DFT results

NiFe4W3O16 (C2); r²SCAN+U (remark: the magnetic order is undecided); largest atom-resolved magnetic moment 3.93 μB; saturation magnetic polarisation J$_{s}$ 0.36 T; energy of the lowest non-ferromagnetic order relative to the ferromagnetic state -57 meV per magnetic atom
BaCuN (Pnma, orthorhombic), non-spin-polarized; r2SCAN meta-GGA; formation energy per atom -0.5 eV per atom
LaAuSn (P6$_{3}$mc, hexagonal); r2SCAN meta-GGA; formation energy per atom -1.0 eV per atom
CuNiFeKrS$_{4}$ (P2$_{1}$/m, monoclinic); r²SCAN+rVV10; largest atom-resolved magnetic moment 3.09 μB; saturation magnetic polarisation J$_{s}$ 0.00 T; modulus of the electron spin polarization P(E$_{F}$) 0.00 %; energy of the lowest non-ferromagnetic order relative to the ferromagnetic state -79 meV per magnetic atom
Sr5O3 (P4/nmm); r2SCAN meta-GGA; formation energy per atom -2.2 eV per atom
Rb$_{3}$Ba$_{7}$Ni$_{5}$Ir$_{5}$O$_{30}$ (R3m, rhombohedral); r2SCAN meta-GGA (remark: the magnetic order is undecided); largest atom-resolved magnetic moment 1.77 μB; saturation magnetic polarisation J$_{s}$ 0.14 T; modulus of the electron spin polarization P(E$_{F}$) 43 %; energy of the lowest non-ferromagnetic order relative to the ferromagnetic state -5 meV per magnetic atom
claudetite (As$_{2}$O$_{3}$) (P2$_{1}$/c, monoclinic), (010)-oriented surface; r²SCAN+rVV10; γ$_{surf}$ 0.2 J/m2
Ta$_{3}$N$_{2}$ (P6$_{3}$/mmc, hexagonal); r2SCAN meta-GGA; V/N 12 Å^3/atom
MgFeRuSi (F$\bar{4}$3m, cubic); r2SCAN meta-GGA; formation energy per atom -0.1 eV per atom
Ni2Pd3Cu3 (P4mm); r2SCAN meta-GGA (remark: the magnetic order is undecided); largest atom-resolved magnetic moment 0.89 μB; saturation magnetic polarisation J$_{s}$ 0.00 T; modulus of the electron spin polarization P(E$_{F}$) 0.00 %; energy of the lowest non-ferromagnetic order relative to the ferromagnetic state -1 meV per magnetic atom
MgSn$_{5}$N$_{4}$ (P3m1, trigonal); r²SCAN+rVV10; magnetic moment 0.0 μB per atom
LiVTe$_{2}$ (C2/m, monoclinic), double counting: fixed, bands: pbesol, kelvin: 600; PBEsol+DMFT at 600 K with a fixed double counting; spectral weight on magnetic ions normalised to the total at the poorer edge of the DMFT energy gap, assigned 0 if there is no gap or a broad band sets it 0.00 %
orthorhombic YMn₂AlC (Cmcm); DFT (PBEsol); formation energy per atom -0.2 eV per atom
Ru$_{3}$S$_{5}$F$_{2}$ (R$\bar{3}$, rhombohedral); r²SCAN+rVV10 (remark: the magnetic order is undecided); largest atom-resolved magnetic moment 0.48 μB; saturation magnetic polarisation J$_{s}$ 0.06 T; energy of the lowest non-ferromagnetic order relative to the ferromagnetic state -1 meV per magnetic atom
Ta$_{2}$VO$_{7}$ (Pnna, orthorhombic); r²SCAN+U+rVV10 (remark: the magnetic order is undecided); largest atom-resolved magnetic moment 0.80 μB; saturation magnetic polarisation J$_{s}$ 0.10 T; energy of the lowest non-ferromagnetic order relative to the ferromagnetic state 0.0 meV per magnetic atom
InMo$_{6}$O$_{6}$ (P$\bar{3}$1m, trigonal); r2SCAN meta-GGA; calculated band-gap energy 0.0 eV